First-principles data

According to r2SCAN, CaMgZn17 (space group R3m) has a states at the Fermi level per eV per atom of its element (Ca 3d) of 0.63 and a states at the Fermi level per eV per atom of its element (Zn 3d) of 0.007.